First-principles data

When PbGe7 (space group P-4m2) is calculated with DFT (PBEsol), the lowest optical phonon at the zone centre (negative if imaginary) is 34.12 cm⁻¹.
We ran HSE06 hybrid DFT on MgScCu4 (space group F-43m) and found that its lowest optical phonon at the zone centre (negative if imaginary) is 106.4 cm⁻¹.